Simulation summary

DFT-PBE predicts that TlInTe2 (I-4m2) has a net spin moment of 0.00 μ_B/atom.
DFT-r2SCAN predicts that N$_{4}$NbSc$_{2}$Y (I4/mmm) has a formation energy per atom of -1.83 eV/atom.
DFT-r2SCAN predicts that Al$_{2}$CoCu$_{2}$ (I4/mmm) has a cell volume per atom of 11.9 A^3/atom.
r2SCAN+rVV10 predicts that BiMnRb (P4/nmm) has a cell volume per atom of 32.9 A^3/atom.
r2SCAN+U gives Ba$_{2}$Cr$_{2}$Fe$_{4}$O$_{11}$ (R$\bar{3}$c) a D$_{calc}$ of 4.82 g/cc and a formation energy with respect to competing phases of 7 meV per atom.
DFT-HSE06 predicts that LiNa$_{4}$Te$_{3}$ (I4/mcm) has a theoretical E$_{g}$ of 0.00 eV.
DFT-PBE predicts that Li$_{2}$MgPb (Fm$\bar{3}$m) has a net spin moment of 0.00 μ_B/atom.
r2SCAN+U predicts that strontium cobalt vanadate (I4$_{1}$cd) has a G of 45 GPa and an elastic modulus of 117 GPa.
DFT-PBE gives CuRu$_{2}$ (P$\bar{3}$m1) a D$_{calc}$ of 11.00 g/cc, a formation energy with respect to competing phases of 65 meV per atom, an atomization energy per atom of 5.61 eV/atom and a N(E$_{F}$) of 0.76 per eV per atom.
DFT-PBE gives AgAl$_{2}$SiSr (I4mm) a D$_{calc}$ of 4.41 g/cc, a formation energy with respect to competing phases of -40 meV per atom, an atomization energy per atom of 3.46 eV/atom and a N(E$_{F}$) of 0.23 per eV per atom.
DFT-r2SCAN predicts that Cu$_{2}$IrO$_{3}$ (C2/m) has a D$_{calc}$ of 8.64 g/cc, a formation energy with respect to competing phases of 114 meV per atom, an atomization energy per atom of 4.54 eV/atom and a N(E$_{F}$) of 0.31 per eV per atom.
G0W0 from r2SCAN gives LiNaS (P4/nmm) an offset of the lowest direct bandgap above the fundamental bandgap in one-shot GW before excitonic corrections of 0.00 eV.
DFT-r2SCAN gives AgO$_{6}$RbTa$_{2}$ (R3) a cell volume per atom of 16.6 A^3/atom.
DFT-r2SCAN predicts that Cr$_{2}$K$_{2}$O$_{8}$Sr (R$\bar{3}$m) has a net spin moment of 0.00 μ_B/atom.
DFT-r2SCAN gives B$_{4}$P$_{4}$W$_{11}$ (P$\bar{4}$m2) a formation energy per atom of -0.24 eV/atom.
r2SCAN+U+rVV10 gives ScVCl4 (P2/c) (remark: the magnetic order is undecided) a net spin moment of 0.33 μ_B/atom.
DFT-r2SCAN predicts that CuF$_{6}$Na$_{4}$ (P$\bar{1}$) has a D$_{calc}$ of 3.12 g/cc, a formation energy with respect to competing phases of 39 meV per atom and an atomization energy per atom of 3.86 eV/atom.
DFT-r2SCAN gives BeK$_{2}$S$_{4}$Si (C2) a theoretical E$_{g}$ of 3.69 eV.
DFT-PBEsol predicts that B$_{3}$CrTa (Cmcm) has a formation energy per atom of -0.66 eV/atom.
DFT-r2SCAN predicts that Li2RuSi (F-43m) has a cell volume per atom of 12.1 A^3/atom.
DFT-r2SCAN gives Mg2NiIr (Fm-3m) a cell volume per atom of 14.2 A^3/atom.
DFT-PBE gives Er2WOs3 (P63/mmc) (remark: 4f levels left out) a theoretical E$_{g}$ of 0.00 eV.
PBEsol+DMFT at 600 K predicts that CoMnO3 (R-3) (double counting: following, kelvin: 600) has a magnetic-ion share of the DMFT DOS at the gap edge where that share is smaller (0 if gapless or if a wide band sets the gap) of 15 %.
As measured, Ba2SiS4 (Pnma) has a density of 3.93 g/cm³ (orthorhombic, X-ray density). r2SCAN+rVV10 predicts that Ba2SiS4 (Pnma) has a D$_{calc}$ of 3.94 g/cc, a formation energy with respect to competing phases of -36 meV per atom and an atomization energy per atom of 5.00 eV/atom.